Q: What does PBEsol give for Ba3SrIn2Ga2O10 (P1)?
A: The enthalpy of mixing ΔH$_{mix}$ from the Ima2 end members Ba$_{2}$InGaO$_{5}$ and Sr$_{2}$InGaO$_{5}$ is 2.773 meV/atom.